DFT (PBEsol) run on monoclinic P21/c phase of Hf₀.₅Zr₀.₅O₂ with 6.25 cat.% Sc, a compensating O-vacancy site fraction of 1.56% and an uncompensated one of 3.12%, fully relaxed, single Hf₁₅Zr₁₅Sc₂O₆₁ SQS (remark: not checked against measurements) finished: total energy relative to the ferroelectric orthorhombic phase (Pca21) = -41.6 meV per formula unit
ωB97X-D3(BJ) run on the gas-phase reaction CoCp(CO) + Si(NH2)(OSiH3)3 → CoH(NHSi(OSiH3)3)Cp(CO), second reactant: a molecular model of an amino group on oxide; surface modeled: silicon oxynitride finished: d(H–N) of the broken bond in the product = 2.32 Å, MBO of the broken H–N bond in the product = 0.00, d(Co–H) of the new bond in the product = 1.44 Å, BO_Mayer(Co–H) of the new bond in the product = 0.84, d(Co–N) of the new bond in the product = 1.92 Å, BO_Mayer(Co–N) of the new bond in the product = 0.78
r2SCAN meta-GGA run on indium(III) antimonide (InSb) (#216), under uniaxial tension along [110], all other stress components relaxed finished: transverse strain ε_[001] under an applied tensile strain of 1% = -0.5 %, transverse strain ε_[001] under an applied tensile strain of 2.5% = -1.3 %, transverse strain ε_[001] under an applied tensile strain of 5% = -2.7 %, transverse strain ε_[001] under an applied tensile strain of 7.5% = -4.1 %, transverse strain ε_[001] under an applied tensile strain of 10% = -5.6 %, transverse strain ε_[001] under an applied tensile strain of 12.5% = -7.2 %
PBE0-D3(BJ)//ωB97X-D3(BJ) run on gas-phase DEA reaction SnH₂F + e⁻ → SnH₂ + F⁻ (remark: not checked against measurements) finished: 0 K thermochemical threshold energy = 0.62 eV